| Crystal | Symmetry | Case | Functional | Remark | Highest zone-center phonon [cm-1] |
|---|---|---|---|---|---|
| intermetallic KMg$_{2}$Cd$_{2}$Bi$_{3}$ | R$\bar{3}$m | - | PET-OMat-S (machine-learned potential) | without LO-TO splitting | 242 |
| Br1 Fr6 I1 Se2 | P$\bar{6}$m2 | -2% biaxial strain in the (0001) plane | DFT-PBEsol | without LO-TO splitting | 144 |
| Ca1 Cl2 Cs2 I2 | I4/mmm | -1.5% uniaxial strain along [100] | DFT-r2SCAN | without LO-TO splitting | 265 |
| TaAl2 | P6/mmm | on the lattice of ZrAl2 | DFT-r2SCAN | without LO-TO splitting | 402 |
| S1 Sc3 Se1 | P2/m | - | DFT-r2SCAN | without LO-TO splitting | 316 |
| As1 La1 O6 Pt1 | P312 | - | DFT-HSE06 | without LO-TO splitting | 738 |
| B2 Nb4 Sn1 Te1 | P$\bar{6}$m2 | -1.2% uniaxial strain along [11-20] | DFT-PBEsol | without LO-TO splitting | 644 |
| intermetallic Gd$_{2}$MnFe$_{2}$ | Immm | at 7.5 GPa | PET-OMat-S (machine-learned potential) | without LO-TO splitting | 237 |